Compound & Symmetry & Theory & Superconducting gap [meV] & London penetration depth [nm] & Coherence length [nm] & Sommerfeld coefficient with phonon enhancement [mJ/(K² mol of formula units)] & States of both spins at Fermi level [per eV per atom] & Plasma energy [eV] \\
\hline
AlPd2Y & P63/mmc & DFT-r2SCAN & 0.028 & 45 & 3100 & 7.8 & 0.60 & 5.2 \\
BaCu2Ga & R-3m & DFT-r2SCAN & 0.13 & 47 & 750 & 6.3 & 0.44 & 5.2 \\